formula	case	method	remark	result
amorphous InZnO_x (In/Zn = 2/1)	O atom (bonded to 2 In and 2 Zn at 2.00 to 2.22 Å), defect-free, quenched sample 4	LAK on r²SCAN geometries	such values missed their lab check; a learned potential made the glass	¹⁷O C_Q 1.75 MHz
amorphous In-Ga-Zn-O (In:Ga:Zn = 3:2:1)	O atom (bonded to 1 In and 2 Ga; 3.02 Å from the defect) at interstitial H (charge -1; as H on metal; nearest metals Ga at 1.5 Å, In at 2.3 Å, Ga at 3.4 Å, Ga at 3.7 Å and Zn at 3.8 Å)	LAK on r²SCAN geometries	such values missed their lab check; a learned potential made the glass; usually not the lowest form at this charge; includes a lasting rearrangement of the glass	¹⁷O C_Q 3.45 MHz
amorphous InGaZnO₄	O atom (bonded to 2 In and 2 Zn; 3.60 Å from the defect) at an O vacancy holding one H (charge -1; as H on metal; the missing O was bonded to 3 In and 1 Zn; nearest metals In at 2.1 Å, In at 2.1 Å, In at 2.4 Å, Zn at 2.4 Å and Zn at 3.0 Å)	LAK on r²SCAN geometries	such values missed their lab check; a learned potential made the glass; it may ionize in a larger cell; metals trap two of the electrons, and in HSE06 such forms are almost never as stable as charge +1	¹⁷O C_Q -2.56 MHz
amorphous GaZnO_x (Ga/Zn = 2/1)	O atom (bonded to 3 Ga and 1 Zn; to 2 Ga and 1 Zn without the defect; 2.86 Å from the defect) at interstitial H (charge -1; as a hydroxyl; nearest metals Ga at 2.4 Å, Zn at 2.5 Å, Ga at 2.7 Å, Zn at 2.8 Å and Ga at 2.9 Å)	LAK on r²SCAN geometries	such values missed their lab check; a learned potential made the glass; metals trap two of the electrons; includes a lasting rearrangement of the glass	¹⁷O C_Q -3.77 MHz
amorphous In-Ga-Zn-O (In:Ga:Zn = 1:4:1)	O atom (bonded to 2 In and 2 Ga; 3.65 Å from the defect) at interstitial H (charge +1; as a hydroxyl; nearest metals Ga at 2.4 Å, Ga at 2.4 Å, Ga at 2.7 Å, In at 3.1 Å and Ga at 3.1 Å)	LAK on r²SCAN geometries	such values missed their lab check; a learned potential made the glass	¹⁷O C_Q -2.36 MHz
amorphous GaZnO_x (Ga/Zn = 5/1)	O atom (bonded to 2 Ga and 1 Zn; 3.24 Å from the defect) at interstitial H (charge -1; as a hydroxyl; nearest metals Ga at 2.4 Å, Zn at 2.5 Å, Zn at 2.5 Å, Ga at 2.6 Å and Ga at 2.7 Å)	DFT-r2SCAN	such values missed their lab check; a learned potential made the glass; metals trap two of the electrons; includes a lasting rearrangement of the glass	¹⁷O C_Q 3.73 MHz; asymmetry parameter of the nuclear quadrupole interaction 0.86
amorphous GaZnO_x (Ga/Zn = 1/1)	O atom (bonded to 1 Ga and 3 Zn; 3.20 Å from the defect) at an O vacancy (charge +2; the missing O was bonded to 3 Ga; nearest metals Ga at 1.8 Å, Ga at 1.8 Å, Ga at 2.3 Å, Zn at 3.3 Å and Zn at 3.4 Å)	DFT-r2SCAN	such values missed their lab check; a learned potential made the glass; includes a lasting rearrangement of the glass	¹⁷O C_Q -2.36 MHz; asymmetry parameter of the nuclear quadrupole interaction 0.52
amorphous InGaO_x (In/Ga = 1/1)	O atom (neighbours Ga at 1.88 Å (which has 4 O), Ga at 1.93 Å (4 O), Ga at 1.95 Å (4 O); 2.36 Å from the defect) at an O vacancy holding one H (charge +1; as H on metal; the missing O was bonded to 2 In and 2 Ga; nearest metals Ga at 2.1 Å, In at 2.2 Å, Ga at 2.4 Å, In at 2.9 Å and In at 3.4 Å)	DFT-r2SCAN	such values missed their lab check; a learned potential made the glass; the structure isn't a minimum in HSE06	¹⁷O C_Q 6.69 MHz; asymmetry parameter of the nuclear quadrupole interaction 0.25